DFT results

Within HSE06 hybrid DFT, the (Hf(Al) + S(N)) complex in aluminum nitride (AlN) (charge +1, spin 1/2, about Cs symmetry, nucleus: Al with 4 N at 1.86 to 1.90 Å, 3.23 Å from the atom with the most spin, mean of 2 alike) (remark: the isotropic part lacks core polarization) is found to have an isotropic component of the aluminum-27 hyperfine interaction of 4.66 MHz and a ²⁷Al anisotropic hyperfine constant b (A∥ = a + 2b) of 0.84 MHz.
The (F(O) + Zn(Al)) complex in α-alumina (R-3c, no. 167) (charge -1, spin 1/2, about C1 symmetry, nucleus: Al with 5 O at 1.81 to 2.02 Å and 1 F at 2.10 Å, 2.84 Å from the atom with the most spin) was studied in DD-PBE0 on HSE06 geometries (remark: this charge is never the stable one; the isotropic part lacks core polarization), where its isotropic component of the aluminum-27 hyperfine interaction equals 53.1 MHz and its ²⁷Al anisotropic hyperfine constant b (A∥ = a + 2b) equals 4.03 MHz.